First-principles data

According to BEEF-vdW, the As_Ga defect in B2 CoGa (1/16 substitution) has a density of electronic states g(E) within roughly 0.4 eV on either side of the Fermi level of 0.557 states/eV per atom, a near-E_F spin polarization of 23.24 %, a net μ_spin per cell of 4.994 μ_B and a largest local spin magnetic moment μ_spin of 0.365 μ_B.
According to PET-MAD-S 1.6 (machine-learned potential), Pt3AgGa2 (P4/mmm) has a bulk elastic modulus of 155 GPa.
According to r2SCAN+D3(BJ)+SOC, the Sb_P defect in Cu2PS4 (I-42m) (1/8 substitution) has a density of electronic states g(E) within roughly 0.4 eV on either side of the Fermi level of 0.694 states/eV per atom.
According to DFT-r2SCAN, the (10-10) surface of Hf4CN3 (P-3m1) (10.9 Å film) has a work function φ of 3.5 eV.
According to r2SCAN+SOC, the V_Ta (q = 0) defect (next to 1 Al, 6 Ta and 7 W) in Ta6W5Al (C2/m) (supercell size: 24 atoms, reference: pure elements) (remark: doubtful: it includes the strain energy of another functional's geometry) has a ΔE_f of 4.9 eV.
According to DFT-HSE06, the As_Sn defect (site 1 of 2) in ordered Sn0.375Si0.625 (I-42m) (1/15 substitution) has a calculated largest energy gap near the Fermi level of 1.019 eV and a calculated E_LUMO − E_HOMO of 0.000 eV.
According to PET-OMat-S (machine-learned potential), the H_i (q = 0) defect in PbP2O6 (P21/c) (supercell size: 72 atoms, reference: pure elements) has a ΔE_f of -0.1 eV.
According to DFT-PBEsol, Ag3TeSe2SF (Cm) has an average volume per atom of 25 A^3/atom.
At the SCAN+rVV10 level, Ti5Ge (Cmmm) shows a density of electronic states g(E) within roughly 0.4 eV on either side of the Fermi level of 1.165 states/eV per atom.
According to r2SCAN+rVV10, the (100) CoNi2Au3Sn6 surface (C2/m) (19.0 Å thick layer) has a density of electronic states g(E) within roughly 0.2 eV on either side of the Fermi level of 0.549 states/eV per atom.
At the DFT-HSE06 level, a (110)-cut slab of Mg8La (~14 Å slab cut parallel to {100} of the cubic parent structure, with Cd occupying the outermost Mg sites) shows a calculated electronic band gap of 0.0 eV.
According to r2SCAN+D3(BJ), the (010) double perovskite La2ZnIrO6 surface (5.7 Å thick layer) has a largest local spin magnetic moment μ_spin of 0.518 μ_B.
At the PBEsol+SOC level, the (010) Zr6FeCo5 surface (Cmmm) (6.7 Å thick layer) shows a work function φ of 4.0 eV.
At the optB88-vdW level, a neutral Ti vacancy (11-fold site) in Ti6AlAs2 (P31m) (27-atom cell, from the pure elements) (remark: doubtful: it includes the strain energy of another functional's geometry) shows a ΔE_f of 0.8 eV.
According to DFT-r2SCAN, SrMg3ZnO5 (Cm) (remark: doubtful) has a hole effective mass m_h* harmonically averaged over directions of 2.072 m0.
According to DFT-HSE06, the Si_As defect (site 1 of 4) in Hf3Ni4As4 (P1) (1/12 substitution) has a density of electronic states g(E) within roughly 0.4 eV on either side of the Fermi level of 0.182 states/eV per atom.